Calculations on TaVWC3 (Imm2, orthorhombic) with DFT-LDA yield a calculated band gap of 0.00 eV.
Calculations on lithium calcium orthosilicate (I-42m, tetragonal) (pressure: 10 GPa) with DFT (PBEsol) yield a lattice constant a of 4.939 Å, a lattice constant c of 6.112 Å, a density of 3.253 g/cm³, a mean distance to the nearest neighbour of 1.785 Å, a shortest distance from O to its first shell of neighbours of 1.633 Å and a longest distance from O to its first shell of neighbours of 1.633 Å. As measured, Li2CaSiO4 (tetragonal I-42m) at ambient pressure has a = 5.047, c = 6.486 Å.